DFT results

Task: estimate the DFT (PBEsol) result for the (100) surface of BaNiAuP [P4/nmm] (3.9 Å film).
Answer: surface energy γ 0.9 J/m2

Task: estimate the hybrid DFT (HSE06) result for a CuGaSn(11-20) slab [R-3m] (10.7 Å film) (remark: doubtful: it includes the strain energy of another functional's geometry).
Answer: surface energy γ 0.7 J/m2

Q: What does rMS-RPBEl give for the neutral Ba self-interstitial in BaFeO6I [P312] (27-atom cell) (remark: not the ground state)?
A: The total magnetic moment per cell is 13 Bohr magnetons and the maximum spin magnetic moment on a single atom is 3.949 Bohr magnetons.

Q: What does DFT (PBEsol) give for a P dopant on an As site in In4AsSb3 [P-1] (1 in 4)?
A: The energy of substitution is 0.1 eV.